First-principles data

detailed balance with unit sticking on rev-vdW-DF2 predicts that the CH2CHCHCH2/Mo(110) adsorption system (remark: this method missed its lab check on binding energies) has a log10 of the desorption rate constant in s⁻¹ (200 °C) of -13.1, a log10 of the desorption rate constant in s⁻¹ (300 °C) of -7.6 and a log10 of the desorption rate constant in s⁻¹ (400 °C) of -3.7.
DFT-r2SCAN predicts that Al on Ga's site with added H near the interface of amorphous Al2O3 on amorphous InGa3Zn2O8 (0.3 Å into the amorphous InGa3Zn2O8 from interface 1) (remark: one site in one model; not checked against measurements) has a binding energy (positive if bound) relative to a free H atom (Fermi level at the VBM of amorphous InGa3Zn2O8) of 4.69 eV, a binding energy (positive if bound) relative to a free H atom (Fermi level at mid-gap of amorphous InGa3Zn2O8) of 3.84 eV and a binding energy (positive if bound) relative to a free H atom (Fermi level at the CBM of amorphous InGa3Zn2O8) of 2.98 eV.
transition-state theory on optB88-vdW//r2SCAN+rVV10 gives the reaction APTES → Si(OEt)2(C3H8N)* + OEt* (APTES = (3-aminopropyl)triethoxysilane) on bare Ru(0001) surface (1.01 nm² cell, gas at 10 Pa) (remark: r2SCAN+rVV10 missed its lab check on sticking probabilities; crowded by its periodic images; the product can fall back, so it assumes a further step that takes 1 s) a log10 of the net rate per site in s⁻¹, ignoring competing reactions (150 °C) of 4.2, a log10 of the net rate per site in s⁻¹, ignoring competing reactions (250 °C) of 3.8, a log10 of the net rate per site in s⁻¹, ignoring competing reactions (350 °C) of 3.3 and a log10 of the net rate per site in s⁻¹, ignoring competing reactions (450 °C) of 2.0.
HSE06 + Boltzmann transport with a constant relaxation time gives Ca5Ag3 (space group I4/mcm) (r2SCAN structure) (remark: the same calculation in r2SCAN missed its lab check on Hall coefficients for a constant mean free path) an ordinary weak-field Hall coefficient at 295 K (negative if electron-like) (field along a) of -9.52 ×10⁻¹⁰ m³/C, an ordinary weak-field Hall coefficient at 295 K (negative if electron-like) (field along c) of -5.71 ×10⁻¹⁰ m³/C and an ordinary weak-field Hall coefficient at 295 K (negative if electron-like) (averaged over directions) of -8.25 ×10⁻¹⁰ m³/C.
DFT-r2SCAN gives an O atom (bonded to 3 In; 2.45 Å from the defect) at an O vacancy (charge 0; the missing O was bonded to 3 In and 1 Ga; nearest metals Ga at 1.7 Å, In at 2.0 Å, In at 2.5 Å, In at 2.7 Å and In at 3.2 Å) in In-Ga-O in the amorphous phase (In:Ga at. ratio 1:1) (remark: not checked against measurements; a learned potential made the glass; it may ionize in a larger cell; with the core hole its sign may differ) an initial-state O 1s binding-energy shift (relative to its element's mean in the defect-free film) of -0.25 eV and an initial-state O 1s binding-energy shift (relative to the same atom without the defect) of 0.25 eV.
r2SCAN+rVV10 gives a single K atom on free-standing graphene with an N-doped divacancy (4 rim C atoms replaced by N) (at the transition state for passing through) a distance from the sheet's mid-plane of 0.00 Å, a Bader charge of K of 0.80 e, a shortest K-N distance of 2.25 Å, a shortest K-C distance of 2.73 Å and a deformation energy of the sheet of 2.42 eV.
rev-vdW-DF2//r2SCAN+rVV10 gives the reaction O-H* + HfI4 → O-HfI3* + HI at a full inhibitor layer of bis(dimethylamino)dimethylsilane (bound by SiMe2(NMe2)2 + H* → SiC4H12N* + C2H7N; 2.1 per nm²) on amorphous SiO2 with 4.1 OH per 100 Å² of surface (1.45 nm² cell) (remark: not checked against measurements; one patch of a glass that a learned potential made; the slab has a lower form) a transition-state energy (relative to the separated reactants) of 0.23 eV, an activation barrier (from the adsorbed state) of 0.49 eV, a shift of the transition-state energy by the inhibitor (inhibited less uninhibited surface, each at its best site) of 0.82 eV, a reaction energy (from the separated reactants to the adsorbed products) of 0.13 eV and a reaction energy (from the separated reactants to the separated products) of -0.29 eV.
optB88-vdW//r2SCAN+rVV10 predicts that the reaction [CHO2]* + Hf(NMe2)4 → NMe2* + [CHO2]Hf(NMe2)3* (Hf(NMe2)4 = tetrakis(dimethylamido)hafnium) at a full inhibitor layer of HCOOH (bound by HCOOH → CHO2* + ½ H2; 7.4 per nm²), less one molecule per cell, on bare W(110) surface (1.48 nm² cell) (remark: not checked against measurements; an unconfirmed saddle) has a transition-state energy (relative to the separated reactants) of 1.01 eV and an activation barrier (from the adsorbed state) of 2.07 eV.
LC-ωPBE-D3(BJ)/SMD//B3LYP-D4 predicts that the aqueous cleavage of the Ge-Ge bond of GeH2(GeH3)-GeH3 (a cluster model of germanium) by HO2⁻ (keeping its O-O bond) (3 further explicit waters, etchant at 1 mol/L, direct path with no adduct) (remark: this method missed its lab check) has a Gibbs energy of the reactant complex relative to the separated reactants (25 °C) of 17.5 kJ/mol, a Gibbs energy of the intermediate relative to the separated reactants (with the bond broken and a new group on the center, 25 °C) of 108.0 kJ/mol, a Gibbs energy of the second transition state relative to the separated reactants (H transfer, 25 °C) of 115.6 kJ/mol and a Gibbs energy of the product complex relative to the separated reactants (25 °C) of 38.2 kJ/mol.
PBEsol on HSE06 geometries predicts that Al_{N} in wurtzite aluminum nitride (space group P63mc) (charge 0, spin 1, about C3v symmetry, nucleus: Al with 4 N at 1.87 to 1.90 Å, 4.88 Å from the atom with the most spin, mean of 6 alike) (remark: the isotropic part lacks core polarization) has an isotropic ²⁷Al hyperfine coupling a of 8.18 MHz and an axial ²⁷Al hyperfine coupling b (A∥ = a + 2b) of 0.85 MHz.
ωB97M-V//ωB97X-D3(BJ) gives the ionizing collision of an electron with a free SiBr2 molecule producing SiBr + Br⁺ + 2e (remark: not checked against measurements) a thermochemical threshold energy at 0 K of 15.41 eV.
HSE06 at r2SCAN's lattice gives B_{i} in monoclinic hafnia (space group P21/c) (charge +3, C1 symmetry, local vibrational mode: the 2nd highest of 3) (remark: its lab check passed, but had no case like this; the structure may be metastable in r2SCAN) a harmonic wavenumber of 1028 cm-1.
ωB97M-V/SMD//B3LYP-D4 with no outer waters predicts that Zn(HS)(H2O)4⁺ (aq) (distorted trigonal bipyramidal, singlet; ligand, in any protonation state: sulfide) has a HOMO energy of -8.837 eV, a LUMO energy (may be a diffuse state) of 0.459 eV, a continuum solvation energy of -382.2 kJ/mol and a dipole moment (about the center of mass) of 14.30 D.
r2SCAN+rVV10 predicts that the band of the antisymmetric Si-H stretch of SiH3 bonded to Ge (one mode per cell) at the reacting site after the step SiH4(g) → SiH3* + H* (at two bonded surface atoms (bare Ge and bare Ge)) on otherwise H-covered Si(110) (1.3 nm² cell) (remark: not checked against measurements; this method's intensities are noisy on Si and Ge, and weak ones by twofold or more; the product may have lower forms) has an infrared intensity (per cell, field normal to the surface) of 0.3 km/mol.
ωB97M-V/SMD//B3LYP-D4 predicts that the aqueous oxidation of the Si-Si bond of SiHF2-SiH3 (a cluster model of silicon) by HO2⁻ (3 further explicit waters, etchant at 1 mol/L, multistep oxidation) (remark: this method missed its lab check; no saddle was found, so a constrained structure stands in for it; in ωB97M-V/SMD it lies below a neighboring minimum, so is no barrier from that side) has a Gibbs energy of the first transition state relative to the separated reactants (Si-O forms, 25 °C) of 13.4 kJ/mol.
LAK on r2SCAN geometries gives a Zn atom (bonded to 4 O at 1.91 to 2.07 Å) in amorphous InGaZnO4 (defect-free, quenched sample 8) (remark: such values missed their lab check; a learned potential made the glass) a quadrupole coupling C_Q of ⁶⁷Zn of 33.4 MHz.